DFT results

Task: estimate the r²SCAN result for Ga5 Sc4 Zn2 (space group #10).
Answer: mean Bader basin volume V_Bader of Sc 11.9 Å3, mean Bader basin volume V_Bader of Zn 19.1 Å3 and mean Bader basin volume V_Bader of Ga 22.3 Å3

Q: What does r2SCAN+rVV10 give for S6 Ti1 Zr2 (space group #12)?
A: The C46 is 21.3 GPa.

Q: What does r²SCAN give for Fe1 Pd2 Pt5 (space group #139)?
A: The magnetic moment on the iron atom is 3.57 μ_B and the magnetic moment on the palladium atom is 0.29 μ_B.

Task: estimate the r²SCAN result for Co8 W1 (space group #139).
Answer: interband contribution to ε_2 at 0.5 eV 95, interband contribution to ε_2 at 0.75 eV 52, interband contribution to ε_2 at 1 eV 41, interband contribution to ε_2 at 1.25 eV 39, interband contribution to ε_2 at 1.5 eV 40 and interband contribution to ε_2 at 2 eV 34